First-principles data

PtNiAl2 (P21), -1.6% biaxial strain in the (010) plane; DFT (PBE); volume: 13.5 Å³ per atom
In₂Ga₃AlSb₆ (Cm); mBJ; mean electron mass: 0.06 electron masses